compound & case & functional & remark & ΔE$_{a}$,app (covered − clean), with gas-phase reference states [eV] \\
\hline
the reaction Zn(C2H5)2* → Zn(C2H5)* + C2H5* on Ir(111) precovered with 2.5 Me-amd per nm² & 1.61 nm² cell, Me-amd: N,N'-dimethylacetamidinate & rev-vdW-DF2 & this method missed its lab check on clean surfaces' barriers; the saddle is mainly another motion than the bond's breaking; the clean surface's cell may differ in width & 0.75 \\
reaction Ru(PhEt)(chd)* → Ru(chd)* + PhEt* on Ru(10-15) precovered with 11.8 H per nm² & 1.69 nm² cell, PhEt: ethylbenzene, chd: 1,3-cyclohexadiene & r²SCAN+rVV10//rev-vdW-DF2 & the same calculation in rev-vdW-DF2 missed its lab check on clean surfaces' barriers; the barrier may be too high, as the path starts above the reactants' lowest state; the clean surface's value is doubtful & 2.13 \\
dissociation of adsorbed CH$_{3}$CH$_{2}$I into adsorbed CH$_{2}$CH$_{2}$I and H on F-precovered Mo(110) (10.7 F atoms per nm²) & lateral cell area: 1.12 nm² & RPBE//rev-vdW-DF2 & the layer has a lower arrangement that the search missed; the barrier may be too high, as the path starts above the reactants' lowest state; the layer rearranges into a higher form than its reference, and a lower one may exist; the clean surface's value is doubtful & 1.64 \\
step NH$_{3}$* + F* → NH$_{2}$* + HF* on Rh(111) with a preadsorbed F coverage of 11.9 nm⁻² & lateral cell area: 1.01 nm² & r²SCAN+rVV10//rev-vdW-DF2 & the same calculation in rev-vdW-DF2 missed its lab check on clean surfaces' barriers; the barrier may be too high, as the path starts above the reactants' lowest state; the saddle has no imaginary mode on a rigid slab; the slab's lower magnetic state isn't used; it binds differently on the clean surface & 0.93 \\
the reaction SiH2I2* → SiHI2* + H* on Co/Si-terminated CoSi(100) precovered with 1.9 (EtCp) per nm² & 1.56 nm² cell & rev-vdW-DF2 & this method missed its lab check on clean surfaces' barriers; the clean surface's cell may differ in width; the clean surface's value is doubtful & -0.24 \\
reaction Ni(iPr-amd)2* → Ni(CH3CH(CH3)NC(CH3)NC(CH3)CH3)(iPr-amd)* + H* on Al/Ni-terminated NiAl(110) precovered with 0.6 iPr-amd per nm² & 1.64 nm² cell, iPr-amd: N,N'-diisopropylacetamidinate & RPBE//rev-vdW-DF2 & the clean surface was searched harder than the layer; it binds differently on the clean surface & 1.37 \\